Simulation summary

We ran PBEsol on r2SCAN geometries on Ti migration by the vacancy mechanism in NbSi2 (P6222) (on Nb's site, paired with a vacancy of Nb) (remark: the same calculation in r2SCAN missed its lab check; an upper bound) and found that its extrinsic diffusion activation energy (fixed vacancy concentration) is 4.76 eV.

We ran PBEsol on r2SCAN geometries on Ir migration by the vacancy mechanism in NbC (Fm-3m) (on C's site, paired with a vacancy of C) (remark: the same calculation in r2SCAN missed its lab check; the ideal crystal is unstable in this method) and found that its extrinsic diffusion activation energy (fixed vacancy concentration) is 2.64 eV.

When Pt migration by the vacancy mechanism in NbN (P-6m2) (on Nb's site, paired with a vacancy of Nb) is calculated with DFT-r2SCAN (remark: this method missed its lab check), the extrinsic diffusion activation energy (fixed vacancy concentration) is 2.12 eV.

We ran PBEsol on r2SCAN geometries on Pt migration by the vacancy mechanism in RhSi (Pnma) (on Si's site, paired with a vacancy of Si, axes b < a < c) (remark: the same calculation in r2SCAN missed its lab check; an upper bound) and found that its extrinsic diffusion activation energy (fixed vacancy concentration) is 0.24 eV.

When vacancy-mediated hafnium diffusion in Ti2AlN (P6_3/mmc) (on the Al sublattice, in a pair with one Al vacancy) is calculated with RPBE on r2SCAN geometries (remark: the same calculation in r2SCAN missed its lab check; an upper bound), the extrinsic diffusion activation energy (fixed vacancy concentration) is 0.74 eV.

When vacancy-mediated rhodium diffusion in trinickel silicide (Ni3Si) (Pm-3m) (on the Ni sublattice, in a pair with one Ni vacancy) is calculated with DFT-r2SCAN (remark: this method missed its lab check; an upper bound), the extrinsic diffusion activation energy (fixed vacancy concentration) is 1.07 eV.

We ran RPBE on r2SCAN geometries on vacancy-mediated gold diffusion in vanadium aluminum carbide (V2AlC) (P6_3/mmc) (on the Al sublattice, in a pair with one Al vacancy) (remark: the same calculation in r2SCAN missed its lab check) and found that its extrinsic diffusion activation energy (fixed vacancy concentration) is 0.70 eV.

When vacancy-mediated iridium diffusion in purple plague (AuAl2) (Fm-3m) (on the Al sublattice, in a pair with one Al vacancy) is calculated with optB86b-vdW on r2SCAN geometries (remark: the same calculation in r2SCAN missed its lab check), the extrinsic diffusion activation energy (fixed vacancy concentration) is 0.50 eV.

When vacancy-mediated potassium diffusion in titanium silicon carbide (Ti3SiC2) (P6_3/mmc) (on the Si sublattice, in a pair with one Si vacancy) is calculated with RPBE on r2SCAN geometries (remark: the same calculation in r2SCAN missed its lab check), the extrinsic diffusion activation energy (fixed vacancy concentration) is 0.87 eV.

When Sc migration by the vacancy mechanism in Ru2Al3 (I4/mmm) (on Ru's site, paired with a vacancy of Ru) is calculated with optB86b-vdW on r2SCAN geometries (remark: the same calculation in r2SCAN missed its lab check; a structure wasn't relaxed in its final electronic state; an upper bound), the extrinsic diffusion activation energy (fixed vacancy concentration) is 2.61 eV.

When vacancy-mediated platinum diffusion in iridium oxide (IrO2) (P4_2/mnm) (on the Ir sublattice, in a pair with one Ir vacancy) is calculated with DFT-r2SCAN (remark: this method missed its lab check; a structure wasn't relaxed in its final electronic state), the extrinsic diffusion activation energy (fixed vacancy concentration) is 4.82 eV.

We ran optB86b-vdW on r2SCAN geometries on vacancy-mediated zinc diffusion in titanium monosilicide (TiSi) (Pnma) (on the Si site, paired with a V_Si, axes b < c < a) (remark: the same calculation in r2SCAN missed its lab check) and found that its extrinsic diffusion activation energy (fixed vacancy concentration) is 2.85 eV.